PET-OMat-S (machine-learned potential) predicts that tetragonal SrLaCu2Ge12 in I4/mmm, No. 139 (+0.5% biaxial strain in the (100) plane) has a volume of 21.0 Å³/atom.
DFT (r2SCAN) gives orthorhombic AgGaSe2 in Ama2, No. 40 a density of states within about 0.4 eV of the Fermi level of 0.144 states/eV per atom and an energy relative to the I-42d order of 78.25 meV/atom.
DFT-LDA gives C22H8S6 in P-1 a calculated smallest direct gap of 0.977 eV.
hybrid DFT (HSE06) gives KNbO3 in P4mm (+3.6% shear strain between [110] and [001]) a calculated band gap of 3.38 eV.
DFT (PBEsol) gives tetragonal Co3RuNi4 in P4/mmm, No. 123 a density of states within about 0.2 eV of the Fermi level of 1.320 states/eV per atom, a spin polarisation near the Fermi level of -55.42 % and a largest spin moment on one atom of 1.706 μB.
DFT (r2SCAN) gives orthorhombic CaLaGaPb in Amm2, No. 38 a transverse speed of sound in a polycrystal of 2.150 km/s and an elastic Debye temperature of 228.3 K.
DFT-LDA predicts that tetragonal Ba2BiPbS6 in P4/mmm, No. 123 has a volume of 27.2 Å³/atom.
BEEF-vdW gives monoclinic C34H28N4 in C2/m, No. 12 (at 1.5 GPa) a calculated band gap of 0.88 eV.
mTASK predicts that orthorhombic Mg4SSe3 in Amm2, No. 38 (+1.2% biaxial strain in the (001) plane) has a hole mass (harmonic mean over directions) of 0.834 m_e.
DFT (PBEsol) predicts that monoclinic Ta2NbSbO10 in Pm, No. 6 (+3% biaxial strain in the (010) plane) (remark: doubtful) has a mean electron effective mass of 1.32 m_e.
DFT (r2SCAN) gives monoclinic ZnAl2SnN4 in Pm, No. 6 a mean distance from the Al site to its 4 nearest neighbours of 1.929 Å.
hybrid DFT (HSE06) gives tetragonal Sr2CrTaO6 in P4/mbm, No. 127 (remark: not the ground state; doubtful: it includes the strain energy of another functional's geometry) an energy relative to the I4/m order of 36.11 meV/atom.